TaPt3 (Pm-3m) by HSE06 => density of states within about 0.2 eV of the Fermi energy 0.893 states/eV per atom, average v$_{F}$ 3.553 10⁵ m/s
calcium hafnium telluride (Ca$_{3}$Hf$_{2}$Te$_{7}$) (I4/mmm) by r2SCAN => average volume per atom 34.1 Å3/atom
magnesium cadmium zinc selenide (MgCd$_{4}$Zn$_{3}$Se$_{8}$) (P3m1), on the lattice of MgCd4Zn3S8 by HSE06 => calculated minimum direct band gap 1.982 eV
LaNi (P63/mmc) by HSE06 => calculated band gap E$_{g}$ 0.00 eV [experimental value: LaNi (Cmcm): band gap 0 eV (a metal, no gap)]